First-principles data

Q: What does r²SCAN+rVV10 give for NaSmMgCl₆ (P3̄1c) (remark: 4f levels left out)?
A: The computed band-gap energy is 5.27 eV.

Task: estimate the r2SCAN meta-GGA result for Al2SnS4 (Cccm).
Answer: computed direct gap E_g^dir 2.26 eV and computed E_g^SOC 2.18 eV

Task: estimate the r²SCAN shifted to the HSE06 gap result for Pb2HgO2(SO4) (C2).
Answer: refractive index at 589 nm normal to the ab plane 2.02, refractive index along the b axis at 589 nm 2.04 and refractive index along the a axis at 589 nm 2.11

Task: estimate the r2SCAN meta-GGA result for Hf₃Ru₄Ge (Pmmm).
Answer: electron occupation of the 5d subshell per hafnium atom 2.8, DOS-weighted average of E − E_F over occupied Hf 5d states -3.34 eV, electron occupation of the 4d subshell per ruthenium atom 7.4, DOS-weighted average of E − E_F over occupied Ru 4d states -2.99 eV, electron occupation of the 4s subshell per germanium atom 1.3 and DOS-weighted average of E − E_F over occupied Ge 4s states -10.06 eV